Simulation summary

Within r2SCAN+rVV10, the barium hafnium sulfide(100) surface (Pnma, #62) is found to have an ionization potential of 6.15 eV. cubic perovskite barium ruthenate (Pm-3m, #221) (double counting: following, bands: r2scan, kelvin: 600) was studied in r2SCAN+DMFT at 600 K with no U on the anions, where its resistivity's change with a tenth of the assumed scattering rate equals 63 %. Within r2SCAN, ScYTe2Se2 (C2/c, #15) is found to have a volume of 28.0 Å³/atom. NbAs2 (C2/m) was studied in r2SCAN, where its formation energy equals -0.61 eV/atom. Within r2SCAN, the barium selenite(001) surface (Cc, #9) is found to have a surface energy of 0.37 J/m2. AuSr2O3 (Cmcm, #63) was studied in r2SCAN+rVV10, where its magnetic moment equals 0.00 μB/atom. Within HSE06, BeZnSiTe4 (I-4, #82) is found to have a theoretical least direct gap of 2.45 eV, a density of 5.12 g/cm³ and an energy above competing phases of 31 meV/atom. Within PBEsol, Sc2CuN (P4/mmm) is found to have a phonon-limited resistivity at 300 K along the best direction of 16.96 μΩ cm, a ratio of the highest to the lowest resistivity by direction of 35.41, a phonon-limited resistivity at 77 K by Ziman's formula of 2.08 μΩ cm, a rise of the phonon-limited resistivity with temperature at 300 K of 0.432 % per K, a Drude lifetime of the electrons at 300 K of 17.1 fs and a plasma energy in PBEsol of 3.38 eV.